Simulation summary

Crystal; Space group; System; Theory; Remark; Defect formation energy [eV]
GeSi2N4; #122; Vac_{Si}^{0} center, 28-atom cell, from the pure elements; MACE-MPA-0 (machine-learned potential); -; 9.9
CaFCl; #129; Vac_{Cl}^{0} center, under +0.75% of biaxial strain in the (001) plane, 24-atom cell, from the pure elements; MACE-MPA-0 (machine-learned potential); -; 3.4
ZrAs2 (zirconium diarsenide); #62; Vac_{As}^{0} center (8-fold site), 24-atom cell, Zr-rich; PBE; -; -0.1
HfTa4C5 (tetratantalum hafnium pentacarbide); #12; Vac_{C}^{0} center (next to 6 Ta), 30-atom cell, from the pure elements; r²SCAN+rVV10; doubtful: it includes the strain energy of another functional's geometry; 0.8
Li4CaMgSi2; R3m; neutral Li vacancy (next to 4 Li, 3 Mg and 3 Si), 32-atom cell, from the pure elements; SevenNet-0 (machine-learned potential); -; 0.6
AlGa2PAs2; #119; Vac_{Ga}^{0} center, under +2% of biaxial strain in the (001) plane (on the ordered crystal's own axes), 30-atom cell, from the pure elements; PBE; -; 3.9
GeSi7; #156; Vac_{Si}^{0} center (site 3 of 7), 32-atom cell, Si-rich; PBEsol; -; 2.5
AlInO3; R3c; neutral Al-on-In antisite, 40-atom cell, from the pure elements; SevenNet-l3i5+D3(BJ) (machine-learned potential); -; -3.0
Al2PAs; R3m; neutral Al-on-P antisite, under +1% of biaxial strain in the (0001) plane ({111} on the underlying cubic axes), 64-atom cell, from the pure elements; PBE+D3(BJ); doubtful: it includes the strain energy of another functional's geometry; 4.1
Ga3In3As5Sb; #156; Vac_{Ga}^{0} center (site 1 of 3), 36-atom cell, from the pure elements; r²SCAN; -; 3.4
Cd3SeTe2; #5; Vac_{Se}^{0} center, 24-atom cell, from the pure elements; r²SCAN; -; 2.5
MoTaS4; #164; S_{Mo}^{0} center, 36-atom cell, from the pure elements; LDA; doubtful: it includes the strain energy of another functional's geometry; 5.9